1. trigonal VCoAsO<sub>6</sub> in #163: r2SCAN+U field gradient Vzz (O) 7.14 ×10²¹ V/m², field gradient's asymmetry (O) 0.85, quadrupole coupling size (O) 4.42 MHz, highest NQR line (O) 1.20 MHz
2. rhombohedral PaLiSb<sub>2</sub>S<sub>6</sub> in #146: r2SCAN+rVV10 electron mass (in the ab plane) 21 m_e, electron mass (along c) 25 m_e
3. NbMnSb in F-43m: r²SCAN calculated band gap 0.00 eV
4. monoclinic PmNaK<sub>2</sub>Br<sub>6</sub> in #14: r2SCAN+rVV10 electrons per atom (filled shells, K 3p) 6.0, band centre from the valence band top (filled shells, K 3p) -11.57 eV, electrons per atom (filled shells, Pm 5d) 1.7, electrons per atom (filled shells, Br 4p) 5.6, band centre from the valence band top (filled shells, Br 4p) -0.88 eV
5. orthorhombic TiZr<sub>2</sub>Sc in #59: r²SCAN mean Bader basin volume (Sc) 16.7 Å³, mean Bader basin volume (Zr) 27.5 Å³, mean Bader basin volume (Ti) 16.8 Å³
6. monoclinic MgGdKS<sub>3</sub> in #11: HSE06 calculated band gap 3.72 eV
7. tetragonal AlMn<sub>5</sub>Nb<sub>2</sub>B<sub>2</sub> in #127: r²SCAN quadrupole coupling size (Al) 1.26 MHz, highest NQR line (Al) 0.377 MHz, field gradient Vzz (B) -0.52 ×10²¹ V/m², field gradient's asymmetry (B) 0.06, quadrupole coupling size (B) 0.514 MHz, highest NQR line (B) 0.257 MHz
8. monoclinic In<sub>5</sub>Co<sub>2</sub>Sc<sub>4</sub> in #10: r²SCAN elastic constant (C44) 53.3 GPa, elastic constant (C55) 37.6 GPa, elastic constant (C66) 59.3 GPa, elastic constant (C15) -12.1 GPa, elastic constant (C25) -0.6 GPa, elastic constant (C35) 7.0 GPa
9. MgPt6Sn in P4/mmm: r²SCAN nearest neighbours (Mg–Pt) 2.78 Å, nearest neighbours (Pt–Pt) 2.78 Å, nearest neighbours (Pt–Sn) 2.81 Å
10. monoclinic BiY<sub>6</sub>P<sub>2</sub>Te<sub>3</sub> in #12: r2SCAN+rVV10 absorption of a small sphere in water (400 to 700 nm) 12 μm²/μm³, absorption of a small sphere in water (700 to 1350 nm) 12 μm²/μm³
11. hexagonal Al<sub>3</sub>Ba<sub>4</sub>Ge<sub>5</sub> in #187: r²SCAN density 4.85 g/cm³
12. gallogermanate iodide sodalite (Ga<sub>3</sub>Na<sub>4</sub>Ge<sub>3</sub>O<sub>12</sub>I): r2SCAN shifted to the HSE06 gap refractive index at long wavelengths 1.62, electronic permittivity 2.62, refractive index at 589 nm 1.64, Abbe number 36, onset of direct absorption at 1 per μm 4.31 eV, calculated onset above band gap 0.04 eV